BF2* dissociation to BF* + F* at the (111) surface of iridium | optB88-vdW//rev-vdW-DF2 (remark: the same calculation in rev-vdW-DF2 missed its lab check) | reaction barrier measured from the adsorbed reactant: 1.01 eV
SiCl2N(CH3)2* decomposition to SiClN(CH3)2* + Cl* on the Si termination of C49-TiSi2(021) in the a < c < b cell setting | r2SCAN+rVV10//rev-vdW-DF2 (remark: the same calculation in rev-vdW-DF2 missed its lab check; the barrier may be too low, as DFT didn't follow the whole path) | reaction barrier measured from the adsorbed reactant: 0.10 eV
Al(CH2CHCH2)(C2H5)2(ads) → Al(CH2CHCH2)(C2H5)(ads) + C2H5(ads) on mixed-terminated (Al/Ir) IrAl(110) | rev-vdW-DF2 (remark: this method missed its lab check) | reaction barrier measured from the adsorbed reactant: 0.09 eV | apparent activation energy relative to the gas-phase reactant: -2.85 eV
reaction CF3C(O)2CHC(CF3)O* → hfac* + O* on Ru(0001), hfac: hexafluoroacetylacetonate | optB88-vdW//rev-vdW-DF2 (remark: the same calculation in rev-vdW-DF2 missed its lab check) | reaction barrier measured from the adsorbed reactant: 0.25 eV
Mo(PF2)(PF3)* dissociation into Mo(PF3)* and PF2* on Mo(110) | r2SCAN+rVV10//rev-vdW-DF2 (remark: the same calculation in rev-vdW-DF2 missed its lab check) | reaction barrier measured from the adsorbed reactant: 0.34 eV
formation of Si* and Me-amd* from SiN(C(CH3)(NCH3))(CH3)* on the (111) facet of Ni, Me-amd: N,N'-dimethylacetamidinate | rev-vdW-DF2 (remark: this method missed its lab check) | reaction barrier measured from the adsorbed reactant: 0.33 eV
SiH2I2* → SiH2I* + I* on the Si-terminated TaSi2(10-12) surface | rev-vdW-DF2 (remark: this method missed its lab check; it probably has a faster way to split) | reaction barrier measured from the adsorbed reactant: 0.14 eV | apparent activation energy relative to the gas-phase reactant: -1.02 eV
CoH(PF3)4* → Co(PF3)4* + H* on the Si-terminated CoSi2(111) surface | rev-vdW-DF2 (remark: this method missed its lab check) | reaction barrier measured from the adsorbed reactant: 0.88 eV | apparent activation energy relative to the gas-phase reactant: 0.33 eV
Cu(111)-mediated cleavage BH2OCH(CH2N(CH3)2)(CH3)_ads → dmap_ads + BH2_ads, dmap: 1-dimethylamino-2-propoxide | optB88-vdW//rev-vdW-DF2 (remark: the same calculation in rev-vdW-DF2 missed its lab check) | reaction barrier measured from the adsorbed reactant: 1.13 eV | apparent activation energy relative to the gas-phase reactant: 0.49 eV
I loss from cyclo[CH(SiI2)CHCHCHCH]* to the surface, giving cyclo[CH(SiI)CHCHCHCH]* + I*, on Co/Si-terminated CoSi(100) | RPBE//rev-vdW-DF2 (remark: a bond is so stretched that an adsorbate may be little more than its pieces) | reaction barrier measured from the adsorbed reactant: 0.28 eV
dissociation of adsorbed HBr into adsorbed Br and H on Si-terminated NbSi2(10-12) | rev-vdW-DF2 (remark: this method missed its lab check; the saddle is mainly another motion than the bond's breaking) | reaction barrier measured from the adsorbed reactant: 0.10 eV | apparent activation energy relative to the gas-phase reactant: -0.17 eV
the reaction Rh(cyclo[C(CH2)CHCHCHCH])* → Rh* + cyclo[C(CH2)CHCHCHCH]* on Rh(111) | optB88-vdW//rev-vdW-DF2 (remark: the same calculation in rev-vdW-DF2 missed its lab check; the saddle has no imaginary mode on a rigid slab) | reaction barrier measured from the adsorbed reactant: 0.39 eV
reaction Al(CH3CH(CH2)CH3)2(iPr-amd)* → Al(CH3CH(CH2)CH3)(iPr-amd)* + CH3CH(CH2)CH3* on Al-terminated θ-CuAl2(001), iPr-amd: N,N'-diisopropylacetamidinate | optB88-vdW//rev-vdW-DF2 (remark: the same calculation in rev-vdW-DF2 missed its lab check) | reaction barrier measured from the adsorbed reactant: 0.94 eV | apparent activation energy relative to the gas-phase reactant: -0.39 eV
elementary step *CH3Cl → *CH3 + *Cl over Sc/Si-terminated ScSi(010) (lattice parameters ordered c < a < b) | r2SCAN+rVV10//rev-vdW-DF2 (remark: the same calculation in rev-vdW-DF2 missed its lab check; the program warned about an electronic state) | reaction barrier measured from the adsorbed reactant: 0.16 eV
Al(N(CH3)2)2F* → Al(N(CH3)2)2* + F* on the Al-terminated Al3Ti(110) surface | r2SCAN+rVV10//rev-vdW-DF2 (remark: the same calculation in rev-vdW-DF2 missed its lab check) | reaction barrier measured from the adsorbed reactant: 0.71 eV | apparent activation energy relative to the gas-phase reactant: -2.37 eV
Co(CH2CCH2)(CO)2* dissociation into Co(CO)2* and CH2CCH2* on Co(0001) | r2SCAN+rVV10//rev-vdW-DF2 (remark: the same calculation in rev-vdW-DF2 missed its lab check; its magnetic state may differ from rev-vdW-DF2's) | reaction barrier measured from the adsorbed reactant: 0.35 eV